Calculated properties

We ran TASK on a Si dangling bond (backed by three Si, a centre of the Pb family) near the interface of SiO₂/Si(111) (0.9 Å deep in Si, measured from interface 2) (remark: one site in one model; the same calculation in HSE06 failed its lab check) and found that its transition level above valence band of Si (0/-1) is 0.71 eV.